DFT results

* LaYAuGe (Amm2, no. 38): optB86b-vdW formation energy from the elements -0.87 eV/atom
* Heusler ScPd2Sn: r2SCAN+SOC formation energy from the elements -0.90 eV/atom
* TiMnIr8 (P4/m): PET-OMat-S (machine-learned potential) formation energy from the elements -0.30 eV/atom
* CdHgSTe (Cm, no. 8): SOGGA11 formation energy from the elements -0.36 eV/atom
* Li3TaTe4 (P-43m): PET-OMat-S (machine-learned potential) formation energy from the elements -0.68 eV/atom
* Mg2Zr3TiO10 (Cm): SevenNet-0+D3(BJ) (machine-learned potential) formation energy from the elements -3.17 eV/atom
* Al3AsSb2 (P6_3mc, no. 186): r2SCAN meta-GGA formation energy from the elements -0.35 eV/atom
* AuZnGaSe3 (Cm, no. 8): r2SCAN meta-GGA formation energy from the elements -0.52 eV/atom
* Ga3BN4 (Cm, no. 8): PET-OMAD-S (machine-learned potential) formation energy from the elements -0.56 eV/atom
* LaAgPt2Al2 (Cccm, no. 66): mBEEF formation energy from the elements -0.95 eV/atom
* CdInAlTe4 (I-4, no. 82): HSE06 hybrid DFT formation energy from the elements -0.55 eV/atom
* HfVS2Se2 (C2/m, no. 12): DFT (PBEsol) (remark: doubtful: it includes the strain energy of another functional's geometry) formation energy from the elements -1.14 eV/atom
* Sc3FeO (Pm-3m, no. 221): r2SCAN+rVV10 formation energy from the elements -1.29 eV/atom
* Hg3ZnSe2Te2 (R3m, no. 160): DFT-LDA formation energy from the elements -0.23 eV/atom
* ordered Rb2S0.5Se0.5 (R-3m, no. 166): r2SCAN-L (remark: doubtful: it includes the strain energy of another functional's geometry) formation energy from the elements -1.19 eV/atom
* MgScInZn (Pmmm, no. 47): r2SCAN meta-GGA formation energy from the elements -0.34 eV/atom
* CSi9 (Imm2, no. 44): PET-OMAD-S (machine-learned potential) formation energy from the elements 0.09 eV/atom
* CdInPSe (R3m, no. 160): r2SCAN meta-GGA formation energy from the elements -0.55 eV/atom
* SrAgLiSi2 (I-4m2, no. 119): r2SCAN+SOC formation energy from the elements -0.37 eV/atom
* Pt5Zn (C2/m, no. 12): BEEF-vdW (remark: doubtful: it includes the strain energy of another functional's geometry) formation energy from the elements -0.19 eV/atom
* Ti4CoCu3 (P4mm, no. 99): LAK (remark: doubtful: it includes the strain energy of another functional's geometry) formation energy from the elements -0.01 eV/atom
* MgSbAs (I2_12_12_1, no. 24): optB86b-vdW formation energy from the elements -0.26 eV/atom
* CaScNi2Al4 (Amm2, no. 38): WC (remark: doubtful: it includes the strain energy of another functional's geometry) formation energy from the elements -0.55 eV/atom
* BaSr2CaSe3S (Pm, no. 6): AM05 formation energy from the elements -2.00 eV/atom